{"compound": "InGaGe2Te6", "space_group": "P312", "method": "HSE06+D3(BJ)", "energy relative to the composition-weighted average of InGeTe3 and GaGeTe3 in their P-31m forms [meV/atom]": 1.909}